DFT results

[GGA-PBEsol] Co13Pd (Cm), neutral Co vacancy (site 3 of 13), 42-atom cell: average outward breathing displacement of the defect's nearest neighbours = -0.026 angstrom, largest host-atom relaxation distance = 0.051 angstrom
[r²SCAN] V3HfO8 (Cm, No. 8), Vac_V[0] defect (site 1 of 3), cell size N_atoms = 36 (remark: doubtful: the result may have an error that comes from the set-up or the analysis): average outward breathing displacement of the defect's nearest neighbours = 0.179 angstrom